RbH4VO2F4 (No. 15), neutral oxygen vacancy, 24-site supercell, all Δμ = 0 relative to the elemental phases | r2SCAN-L (remark: doubtful: it includes the strain energy of another functional's geometry) | energy of formation: 3.84 eV
Nb4Ta2C3N3 (No. 164) | r2SCAN | a-axis length: 3.147 Å | lattice parameter c: 15.46 Å
Ti6Ga2P (P-62m), Ge substituting for Ga, 1 in 6 | r2SCAN | average DOS within approximately ±0.4 eV of the Fermi level: 0.782 states/eV per atom
In3Sc4YN8 (No. 10), lutetium substituting for scandium (site 2 of 2), 1 out of 12 | HSE06 | computed largest energy gap near the Fermi level: 2.155 eV | computed highest occupied to lowest unoccupied eigenvalue gap: 2.155 eV
ZrGe2N4 (Cc), In substituting for Zr, 25% In | r2SCAN | total spin magnetic moment of the cell: 1 μB | highest spin magnetic moment among all atomic sites: 0.554 μB
Hf4Se7Te (P3m1) | r2SCAN+D3(BJ) | average DOS within approximately ±0.4 eV of the Fermi level: 0.152 states/eV per atom
ordered In0.25Ga0.75Se0.75S0.25 (No. 160), neutral gallium vacancy (next to 1 Ga and 3 Se), 32-site supercell, all Δμ = 0 relative to the elemental phases | rVV10 | energy of formation: 2.61 eV
InZnTi4O2 (No. 187) | LDA | average DOS within approximately ±0.4 eV of the Fermi level: 0.685 states/eV per atom
Mo4TaS10 (No. 8) | r2SCAN+SOC | average DOS within approximately ±0.4 eV of the Fermi level: 0.208 states/eV per atom
CdSbO2Cl (No. 11), (010) slab, film 6.0 angstroms in thickness | r2SCAN | average nearest-neighbor distance ⟨dNN⟩: 2.120 Å | distance between the top and bottom atomic planes of the slab: 4.474 Å | smallest interatomic separation: 1.969 Å
Y3O4Br (No. 63), iodine substituting for bromine, 25% I substitution | CAM-B3LYP | computed largest energy gap near the Fermi level: 8.612 eV | computed highest occupied to lowest unoccupied eigenvalue gap: 8.612 eV
In3AgY3Ge2 (No. 157) | HSE06 | average DOS within approximately ±0.4 eV of the Fermi level: 0.367 states/eV per atom
sodium tetraiodoaluminate (No. 82), silicon substituting for aluminum, 1 out of 8 | HSE06 | energy of substitution: 3.01 eV
Ir4Zr3 (No. 148) | BEEF-vdW | average DOS within approximately ±0.4 eV of the Fermi level: 0.627 states/eV per atom
PdSe (P42/m), Ca substituting for Pd (site 2 of 3), 1 in 16 | MACE-MPA-0 (machine-learned potential) | energy of substitution: -2.17 eV
Sr2Ag2Ga (C2/c), (100) surface, 10.0 Å film | PBEsol | computed band gap: 0.00 eV
SrCa3Se4 (Pm-3m) | PBEsol | volume per atom: 26.6 Å³ per atom
germanium diselenide (No. 122), lithium substituting for germanium, 1 out of 10 | HSE06 (remark: doubtful: it includes the strain energy of another functional's geometry) | energy of substitution: 2.24 eV
MoYN3 (No. 40), (100) slab, film 3.7 angstroms in thickness | r2SCAN+SOC (remark: doubtful: it includes the strain energy of another functional's geometry) | surface energy γ: 1.18 J/m²
Au5Ba (No. 191), (10-10) slab, film 4.0 angstroms in thickness | rev-vdW-DF2 (remark: doubtful: it includes the strain energy of another functional's geometry) | surface energy γ: 1.10 J/m²
Sc2Ni4GaGe3 (P-4m2), In substituting for Ge (4-fold site), 1 in 12 | r2SCAN+SOC | average DOS within approximately ±0.4 eV of the Fermi level: 0.616 states/eV per atom
La5CS4 (No. 87), (110) slab, film 12.9 angstroms in thickness | r2SCAN | average nearest-neighbor distance ⟨dNN⟩: 2.759 Å | distance between the top and bottom atomic planes of the slab: 11.63 Å | smallest interatomic separation: 2.407 Å
Sn2IrRhBa (No. 129) | HSE06 | average DOS within approximately ±0.4 eV of the Fermi level: 0.525 states/eV per atom
Ti3SnO8 (P2), F substituting for O (site 2 of 4), 1 in 32 | PBEsol | computed largest energy gap near the Fermi level: 2.427 eV | computed highest occupied to lowest unoccupied eigenvalue gap: 0.000 eV
VKCl6 (No. 216), (110) slab, film 10.2 angstroms in thickness | LDA (remark: doubtful: it includes the strain energy of another functional's geometry) | surface energy γ: 0.10 J/m²
ZnLaSi (No. 187), (11-20) slab, film 4.2 angstroms in thickness | PBEsol | computed band gap: 0.00 eV
Ag3Pt (No. 187), nickel substituting for platinum, 1 out of 9 | r2SCAN+rVV10 | average DOS within approximately ±0.4 eV of the Fermi level: 0.352 states/eV per atom
WSi4C5 (No. 156), germanium substituting for silicon (site 2 of 4), 1 out of 16 | HSE06 (remark: doubtful: it includes the strain energy of another functional's geometry) | energy of substitution: 1.40 eV
SnCuRhTi (No. 216), (110) slab, film 8.8 angstroms in thickness | TM (remark: doubtful: it includes the strain energy of another functional's geometry) | surface energy γ: 1.86 J/m²
Cr3V3Ge2 (No. 155), (10-10) slab, film 9.4 angstroms in thickness | HSE06 (remark: doubtful: it includes the strain energy of another functional's geometry) | surface energy γ: 2.91 J/m²
SnY2S (No. 141) | PET-OMAD-S (machine-learned potential) | incompressibility: 69 GPa
Ti5N2 (No. 2), neutral titanium vacancy (site 2 of 3), 28-atom supercell | rev-vdW-DF2 | average DOS within approximately ±0.4 eV of the Fermi level: 0.808 states/eV per atom